Calculated properties

crystal; case; functional; remark; adsorption energy (negative if bound) [eV]; change in adsorption energy from the clean surface (positive if weaker) [eV]
atomic I adsorbed on Ni-terminated δ-Ni2Si(100) (axes b < a < c) precovered with 2.9 PF3 per nm²; 1.05 nm² cell; RPBE//rev-vdW-DF2; the same calculation in rev-vdW-DF2 missed its lab check on clean surfaces; -2.17; 0.37